Calculated properties

Within r²SCAN+D3(BJ)-ATM, orthorhombic SrCaAsI (Pmm2) is found to have a calculated Eg of 1.10 eV.